Calculated properties

* amorphous In-Ga oxide (In:Ga = 1:5), O atom (bonded to 3 Ga; 2.92 Å from the defect) at interstitial H (charge -1; as a hydroxyl; nearest metals Ga at 2.2 Å, In at 2.6 Å, Ga at 2.8 Å, Ga at 2.8 Å and Ga at 3.1 Å): LAK on r2SCAN geometries (remark: such values missed their lab check; a learned potential made the glass; metals trap two of the electrons, and in HSE06 such forms are almost never as stable as charge +1; includes a lasting rearrangement of the glass) ¹⁷O NMR quadrupolar coupling parameter C_Q 4.23 MHz
* clean Co(0001) surface, C atom (bonded to H and 2 C, and to Co of the surface) of intact adsorbed MgCp2, adsorbate coverage of 1.19 per nm²: RPBE ΔSCF on r2SCAN+rVV10 geometries (remark: its lab check passed, but had no case like this; partly dissociated, with a bond stretched by over 18%; at best metastable, as a reacted form is lower) C 1s core-level binding energy relative to E$_{F}$ (calibrated against one experimental peak) 284.45 eV
* Nb2N (P-31m), dissolved Bi, rich limits set by the pure elements or spontaneous vacancies, ignoring other compounds: r²SCAN (remark: this method missed its lab check; this route is in doubt) activation energy for Nb-vacancy-mediated diffusion at equilibrium under Nb-rich conditions, referenced to the most stable site 5.46 eV, activation energy for Nb-vacancy-mediated diffusion at equilibrium under N-rich conditions, referenced to the most stable site 3.88 eV
* monoclinic ZrO$_{2}$, ($\mathrm{Ca_{Zr}}$–$\mathrm{N_{O}}$) defect complex, lowest-energy configuration for each charge state: r²SCAN (remark: not checked against measurements) ΔV$_{rel}$ (q = +1, E$_{F}$ = E$_{V}$) 11.1 Å³, relaxation volume of the defect with charge +1, electron chemical potential at the CBM 11.2 Å³
* initially bare amorphous HfO2, then modified (added HCl: 0.8 per nm²), recoil ejection of Cl from the surface, kick along the outward normal to the Cl atom, which has 1 Cl-Hf bond to the surface and is outermost, 1.19 nm² cell at 0 K, one trajectory after a recoil of 6.135 eV: r2SCAN molecular dynamics (remark: a learned potential made the glass) strongest attractive force pulling the chlorine atom back towards the surface 2.22 eV/Å, upward shift of the chlorine atom where the force is largest 0.58 Å, trajectory angle to the surface normal upon detachment of the chlorine 8 °, kinetic energy of Cl parallel to the surface at the moment of escape 0.04 eV, E$_{kin}$ of the slab at the instant the ejected Cl clears the surface 0.20 eV, largest slab-atom displacement at the moment the ejected Cl comes clear 0.39 Å
* the gas-phase protolysis HfH(CH3O)3 + H2 → HfH2(CH3O)2 + CH3OH: r2SCAN-D4//ωB97X-D3(BJ) (remark: the same calculation in ωB97M-V missed its lab check on transition metals' reaction enthalpies) enthalpy of reaction at 298 K 184.6 kJ/mol
* substrate-free alpha-Ga$_{2}$O$_{3}$ film (R$\bar{3}$c corundum) with (10$\bar{1}$0) orientation and 10 layers of cations, 7 adsorbed H$_{2}$O per face per 67 Å² surface unit cell, indices based on a 5.0 × 5.0 × 13.4 Å unit cell: r2SCAN+rVV10 (remark: not checked against measurements; some molecules are loosely bound and turn easily; sensitive to the arrangement of H) absolute vacuum-level difference between the two surfaces 0.79 eV
* SiHCl$_{3}$ adsorbed on Si-terminated CoSi$_{2}$(111) precovered with 4.0 (Cp) per nm², surface cell area 1.49 nm²: r2SCAN+rVV10//rev-vdW-DF2 (remark: the same calculation in rev-vdW-DF2 missed its lab check on clean surfaces; the layer has a lower arrangement that the search missed; the clean surface's cell may differ in width) E$_{ads}$ − E$_{ads}$(clean surface), positive if weaker -0.06 eV
* magnesium oxide MgO, ($\mathrm{B_{Mg}}$–$\mathrm{V_{Mg}}$) defect complex, charge 0, spin 1/2, about Cs symmetry, nucleus: Mg with 6 O at 2.03 to 2.14 Å, 2.14 Å from the atom with the most spin, mean of 2 alike, the higher in isotropic coupling's size of 2 such: HSE06 (remark: HSE06, which gave the structure, may spread the hole too far) ²⁵Mg quadrupolar coupling constant C$_{Q}$ 3.68 MHz, EFG asymmetry (V$_{xx}$ − V$_{yy}$)/V$_{zz}$ 0.74, net spin within the atom's Voronoi cell -0.006 electrons, s contribution to the site's PAW-sphere spin magnetisation -0.001 electrons, p-orbital spin population in the atom's PAW sphere -0.001 electrons, atomic d spin population ρ$_{d}$ (PAW sphere) -0.001 electrons
* bare GaN(10-10), Si atom (in H2ISi; bonded to 2 H and I, and to N of the surface) of reacted SiH2I2 (split into H2ISi (on Ga and N) and I (on Ga)), coverage 1.01 per nm²: PBEsol ΔSCF on r2SCAN+rVV10 geometries (remark: its lab check passed, but had no case like this; other products may be lower) Si 2p3/2 BE (vs. E$_{vac}$ of the adsorbate-free surface, one-point calibration to experiment) 106.42 eV
* reaction Al(CH3)(Cp)* → Al(CH3)* + (Cp)* on Al/Cu-terminated θ-CuAl2(101): harmonic transition-state theory on rev-vdW-DF2 (remark: this method missed its lab check on barriers) log₁₀ of the forward rate constant k$_{f}$ (s⁻¹) at 200 °C 10.4, log₁₀ of the forward rate constant k$_{f}$ (s⁻¹) at 300 °C 10.7, log₁₀ of the forward rate constant k$_{f}$ (s⁻¹) at 400 °C 11.0, log10 of the reverse rate constant in s⁻¹ at 300 °C, per site at unit coverages 10.0
* SH/H-terminated Ge(100)-(2×1) (one of each per dimer, all SH on the same side of the dimer row), band of the antisymmetric deformation of CH3 bonded to N (12 modes per cell) at the reacting site after the step S-H* + Hf(NMe2)4 → S-Hf(NMe2)3* + HNMe2, cell area 1.3 nm²: PBEsol (remark: not checked against measurements; the product may have lower forms; rough, from few k-points) absolute IR intensity A per cell (E ∥ surface, both directions summed) 99 km/mol
* isolated S adatom on the clean (001) surface of tetragonal β-Mo$_{2}$N-type W$_{2}$N: transition-state theory on rev-vdW-DF2 (remark: the same calculation in r2SCAN+rVV10 missed its lab check on barriers; the surface is metastable, as it has a lower form) hopping rate per path in the easiest direction at 25 °C 3.4e-10 s⁻¹, hopping rate per path in the easiest direction at 100 °C 9e-06 s⁻¹, hopping rate per path in the easiest direction at 250 °C 0.97 s⁻¹, hopping rate per path in the easiest direction at 400 °C 590 s⁻¹
* gaseous ReCl5, name: rhenium pentachloride: G0W0@ωB97X-D3(BJ)//ωB97X-D3(BJ) (remark: not checked against measurements) BE of occupied level 1 (levels counted from the highest, degeneracies grouped) 9.7 eV, BE of occupied level 2 (levels counted from the highest, degeneracies grouped) 11.0 eV, BE of occupied level 3 (levels counted from the highest, degeneracies grouped) 11.3 eV, BE of occupied level 4 (levels counted from the highest, degeneracies grouped) 11.6 eV, BE of occupied level 5 (levels counted from the highest, degeneracies grouped) 11.7 eV, BE of occupied level 6 (levels counted from the highest, degeneracies grouped) 12.6 eV
* shorted wurtzite-Al$_{0.67}$Sc$_{0.33}$N (0001) capacitor with Pt(111) as the lower and W(110) as the upper electrode, 8 cation planes thick, ordered alloy with zigzag chains of the rarer cation, fcc Pt and bcc W strained to fit the film, abrupt single-domain model, polarized toward the top interface: r2SCAN+rVV10 (remark: not checked against measurements; an electrode reconstructed) E$_{z}$ in the film (+z along the out-of-plane polarization) -2.1 MV/cm
* titanium nitride TiN (Fm$\bar{3}$m, No. 225), (100) cleavage through a layer of substitutional B on N sites, B coverage 2.79 nm⁻², i.e. 1 per 4 surface primitive cells, neutral supercell, 2.12 Å interplanar spacing at the cut, both fracture faces terminated by Ti and N: r²SCAN rigid-body separation energy E$_{sep}$ at a crack opening of 2.2 Å 3.422 J/m^2, unrelaxed cleavage energy at full separation 3.705 J/m^2
* α-Al$_{2}$O$_{3}$, ($\mathrm{Hf_{Al}}$–$\mathrm{V_{O}}$) defect complex, lowest-energy configuration for each charge state: r²SCAN (remark: the supercell may bias an open shell's anisotropy; not checked against measurements) lowest eigenvalue of the elastic dipole tensor in charge state 0 (positive for lattice expansion) 8.2 eV, middle principal value of the elastic dipole tensor P$_{ij}$ at q = 0 (positive = expands the crystal) 11.5 eV, elastic dipole tensor, max. principal value (q = 0, > 0 for expansion) 16.1 eV
* molybdenum carbide MoC (P$\bar{6}$m2, No. 187), vacancy-mediated migration of Rh, Mo sublattice, paired with V_Mo, rich limits at the elemental references or the onset of spontaneous vacancy formation, other compounds not considered: RPBE on r2SCAN geometries (remark: the same calculation in r2SCAN missed its lab check; diffusion in real samples may be far faster) E$_{a}$ for diffusion, equilibrium c$_{v}$, Mo-rich 8.28 eV, E$_{a}$ for diffusion, equilibrium c$_{v}$, C-rich 7.91 eV
* near-interface Ge dangling bond with three Ge back-bonds at GeO$_{2}$/Ge(001), 0.9 Å into the Ge from interface 1, total charge 0, reaction: Ge-Cl + H2O → Ge-OH + HCl: r²SCAN (remark: one path at one site in one model; not checked against measurements) activation barrier in the forward direction 0.95 eV
* In₃AlAs₄ (indium aluminum arsenide) (P4̄3m, cubic), Bi substitutional on Al, ordered alloy: G0W0 from r2SCAN + r2SCAN+rVV10 relaxation energies (remark: spin-orbit coupling matters here, and is left out; a charge may not be stable; not converged with the cell's size; not checked against measurements) double donor level (+1/+2) above E$_{v}$ 0.29 eV
* initially bare Au(100), after adsorbing 5.9 F per nm², 1.34 nm² cell: r2SCAN+rVV10 (remark: this method missed its lab check on level shifts) WF 7.13 eV, ΔWF vs. unmodified surface 2.01 eV
* 4H-SiC, $\mathrm{Pd_{Si}}$, 4H polytype, charge +1, spin 1/2, on the hexagonal site of Si, about C3v symmetry, nucleus: Si with 4 C at 1.88 to 1.89 Å, 4.63 Å from the atom with the most spin, mean of 3 alike: DD-PBE0 on HSE06 geometries net spin within the atom's Voronoi cell 0.004 electrons
* AlH2Cp(ads) → AlH$_{2}$(ads) + C5H5(ads) on Al/Ru-terminated RuAl (110): harmonic transition-state theory on rev-vdW-DF2 (remark: this method missed its lab check on barriers; an adsorbate's ring lies on the surface, and has nearly left its metal; only an estimate, as no saddle converged; further bonds break past the saddle) log₁₀ of the forward rate constant k$_{f}$ (s⁻¹) at 200 °C 6.5, log₁₀ of the forward rate constant k$_{f}$ (s⁻¹) at 300 °C 7.8, log₁₀ of the forward rate constant k$_{f}$ (s⁻¹) at 400 °C 8.8
* glassy Zr$_{2}$Al$_{2}$O$_{7}$, reaction Zr-O + H2 → Zr-H + H-O of one molecule with one Zr-O bond, reaction product at a typical 2.17 Å bond, attacked Zr 7-fold coordinated by O, leaving O bound to 1 Al and 2 Zr at 97° and 107° to the bond: r2SCAN+rVV10 (remark: a learned potential made the glass; other bonds change too; the attacked bond doesn't fully break) Zr–O distance (attacked atom to leaving atom) 2.50 Å, d(Zr–H) between the attacked atom and the attacking atom from the molecule 1.98 Å, distance between the attacking H of the molecule and the transferred H 2.43 Å, distance of the transferred hydrogen atom from the leaving oxygen atom 0.98 Å